Simulation summary

We ran r2SCAN on Ca2GaSnN3 (P21/c) and found that its calculated band-gap energy is 2.0 eV.